Calculations on Ge at the Σ17 (530)[001] symmetric tilt grain boundary in bcc Mo (one solute atom per 0.87 nm²) with GGA-PBEsol (remark: the same calculation in r2SCAN missed its lab check) yield a segregation energy from a substitutional site in bulk Mo (negative if bound) (most stable site) of -0.54 eV.
Calculations on W at the coincidence boundary between Mo (110) and TiN (001) (substituting for Mo 3.2 Å from the interface plane, one solute atom per 0.84 nm², matched at 12:10 surface cells, rotated by 26.2°, TiN strained by -1.9% and -4.1%) with r²SCAN (remark: not checked against measurements; an idealized interface, with no sites tried inside the TiN) yield a segregation energy from a substitutional site in bulk Mo (negative if bound) of 0.06 eV.